Calculated properties

compound  system  functional  remark  C_Q (e²qQ/h) of ¹⁷O [MHz]
low-density a-InGaZnO4 (ρ = 4.75 g/cm³)  O atom (bonded to 1 In and 3 Zn at 1.90 to 2.13 Å), defect-free, quenched sample 2  LAK on r2SCAN geometries  such values missed their lab check; a learned potential made the glass  2.82